compound, case, method, remark, result
amorphous Al2O3 with 7.2 OH per nm², "reaction O-H* + MoO2(acac)2 → O-MoO2(acac)* + Hacac (MoO2(acac)2 = bis(acetylacetonato)dioxomolybdenum) at a full inhibitor layer of acetylacetone (enol) (bound by Hacac + OH* → C5H7O2* + H2O; 3.6 per nm²), less one molecule per cell,, 1.11 nm² cell, gas at 10 Pa", transition-state theory on rev-vdW-DF2//r2SCAN+rVV10, "not checked against measurements; crowded by its periodic images; from a constrained structure, not a true saddle; one patch of a glass that a learned potential made; the inhibitors move aside, over an unknown barrier; the slab has a lower form; the top may be a constrained point on the way into the layer; with estimated vibrations", Arrhenius activation energy of the reaction from the adsorbed state (250 °C) 1.21 eV; log10 of the rate constant of the reaction from the adsorbed state in s⁻¹ (250 °C) -1.6
a-HfO2 with an OH site density of 6.7 sites/nm², "reaction O-H* + Hf(MeCp)2Me2 → O-Hf(MeCp)2Me* + CH4 (Hf(MeCp)2Me2 = dimethylbis(methylcyclopentadienyl)hafnium) at a full inhibitor layer of acetylacetone (enol) (bound by Hacac + OH* → C5H7O2* + H2O; 3.3 per nm²), cell footprint 1.19 nm², gas pressure set to 10 Pa", transition-state theory on rev-vdW-DF2//r2SCAN+rVV10, "not checked against measurements; from a constrained structure, not a true saddle; one patch of a glass that a learned potential made; the final products' energy is unknown; with estimated vibrations", "log10 of the net rate per site in s⁻¹, ignoring competing reactions (150 °C) -40.6; log10 of the net rate per site in s⁻¹, ignoring competing reactions (250 °C) -33.4; log10 of the net rate per site in s⁻¹, ignoring competing reactions (350 °C) -28.6"
clean W(110), "reaction Hf(NMe2)4 → C8H23HfN4* + H* (by C-H scission; Hf(NMe2)4 = tetrakis(dimethylamido)hafnium) at a full inhibitor layer of 1-hexene (bound by BuCHCH2 → C6H11* + ½ H2; 3.4 per nm²), less one molecule per cell,, cell footprint 1.48 nm², gas pressure set to 10 Pa", transition-state theory on optB88-vdW//r2SCAN+rVV10, not checked against measurements; assumes that the H is carried off; with estimated vibrations, "log10 of the net rate per site in s⁻¹, ignoring competing reactions (150 °C) -4.5; log10 of the net rate per site in s⁻¹, ignoring competing reactions (250 °C) -4.9; log10 of the net rate per site in s⁻¹, ignoring competing reactions (350 °C) -5.2"
clean Ru(10-10), "reaction Hf(NMe2)4 → C8H23HfN4* + H* (by C-H scission; Hf(NMe2)4 = tetrakis(dimethylamido)hafnium) at a full inhibitor layer of aniline (bound by aniline → C6H6N* + ½ H2; 3.3 per nm²), less one molecule per cell,, supercell area of 0.92 nm²", rev-vdW-DF2//r2SCAN+rVV10, not checked against measurements; crowded by its periodic images; its electronic state is in doubt; r2SCAN+rVV10's magnetism here may be an artefact, activation barrier (from the adsorbed state) 0.80 eV
"Si0.5Ge0.5(100)-(2×1), with one H on each dimer atom", "reaction Si-H* + MoF6 → Si-MoF5* + HF, 1.22 nm² cell", optB88-vdW//r2SCAN+rVV10, not checked against measurements; one random arrangement of the alloy, reaction energy (from the separated reactants to the separated products) 0.31 eV
"bare cubic TaN(100), distorted", "reaction HfCp(NMe2)3 → C11H22HfN3* + H* (by C-H scission, on the surface's metal atoms; HfCp(NMe2)3 = (cyclopentadienyl)tris(dimethylamido)hafnium), 1.54 nm² cell", RPBE//r2SCAN+rVV10, r2SCAN+rVV10 missed its lab check on barriers; a structure isn't fully relaxed; its electronic state is in doubt; the ideal slab's distortion is peculiar to this cell, transition-state energy (relative to the separated reactants) 1.58 eV
α-cristobalite SiO2(101) slab terminated with chlorine at 4.9 atoms/nm², "reaction Cl* + Hf(NEtMe)4 → NEtMe* + HfCl(NEtMe)3 (Hf(NEtMe)4 = tetrakis(ethylmethylamido)hafnium), supercell area of 1.63 nm²", r2SCAN+rVV10, not checked against measurements; the gaseous product is hardly bound there, reaction energy (from the separated reactants to the adsorbed products) -0.49 eV
TiN(111) capped with a complete NH layer in place of the next N layer, "reaction Mo(CO)6 → Mo(CO)5* + CO, supercell area of 0.93 nm²", RPBE//r2SCAN+rVV10, not checked against measurements, reaction energy (from the separated reactants to the adsorbed products) 1.54 eV; reaction energy (from the separated reactants to the separated products) 1.50 eV; desorption energy of the gaseous product -0.04 eV